Simulation summary

At the PBE level, Y2TaNbO8 (space group P1) (remark: doubtful: it includes the strain energy of another functional's geometry) shows an energy of formation of -3.13 eV per atom.
According to PBEsol, Al2B4PN5 (space group C222) has an energy of formation of -0.79 eV per atom.
According to SevenNet-l3i5 (machine-learned potential), β-LuBO3 has an energy of formation of -3.15 eV per atom.
At the PBE level, RuPt4 (space group I4/mmm) shows an energy of formation of -0.01 eV per atom.
At the PBE level, ScInN2 (space group Cmmm) shows an energy of formation of -0.75 eV per atom.
According to LDA, a sheet of SnSi2C3 (space group Imm2) (1 layer) has an energy of formation of 0.64 eV per atom.
According to revPBE, RuNiGe2 (space group P21) (remark: doubtful: it includes the strain energy of another functional's geometry) has an energy of formation of -0.18 eV per atom.
According to PBE, GeSi5N8 (space group Pm) has an energy of formation of -0.90 eV per atom.
At the LDA level, K2MnV2O7 (space group P-421m) (remark: doubtful: it includes the strain energy of another functional's geometry) shows an energy of formation of -2.43 eV per atom.
According to LDA, an isolated sheet of WS2 (space group P63/mmc) (1L) has an energy of formation of -1.01 eV per atom.
According to revPBE, ZnAuGe2 (space group Pmn21) (remark: doubtful: it includes the strain energy of another functional's geometry) has an energy of formation of 0.11 eV per atom.
At the PBEsol+D3(BJ) level, an isolated sheet of InGa5Te6 (space group Cm) (1L) (remark: doubtful: it includes the strain energy of another functional's geometry) shows an energy of formation of -0.11 eV per atom.
According to PBE+D3(BJ), an isolated sheet of Hf2TiSe3Te3 (space group Cm) (1L) has an energy of formation of -0.89 eV per atom.
According to PET-MAD-S 1.6+D3(BJ) (machine-learned potential), WMoSe4 (space group Pmmn) has an energy of formation of -0.69 eV per atom.
According to PBE, W3Mo (space group Cmmm) (remark: doubtful: it includes the strain energy of another functional's geometry) has an energy of formation of 0.01 eV per atom.
According to PET-OMAD-S (machine-learned potential), RuAl2 (space group I4/mmm) has an energy of formation of -0.66 eV per atom.
According to LDA+SOC, an isolated sheet of HfTiSiGeTe8 (remark: doubtful: it includes the strain energy of another functional's geometry) has an energy of formation of -0.32 eV per atom.
At the PBE level, InSc2AlO6 (space group Cm) shows an energy of formation of -2.82 eV per atom.
At the PET-MAD-S 1.6 (machine-learned potential) level, Sn2Si2SSe7 (space group P1) shows an energy of formation of -0.48 eV per atom.
According to r2SCAN, Si3C (space group R3m) has an energy of formation of 0.28 eV per atom.
According to r2SCAN+rVV10, HfPtSSe3 (space group Pm) (remark: doubtful: it includes the strain energy of another functional's geometry) has an energy of formation of -0.96 eV per atom.
At the SevenNet-0 (machine-learned potential) level, ScNbInC (space group P63mc) shows an energy of formation of -0.60 eV per atom.
According to vdW-DF-cx, Ta2Se4S (space group Cm) has an energy of formation of -0.72 eV per atom.
At the PET-OMat-S (machine-learned potential) level, Mg6P3As (space group R-3m) shows an energy of formation of -0.48 eV per atom.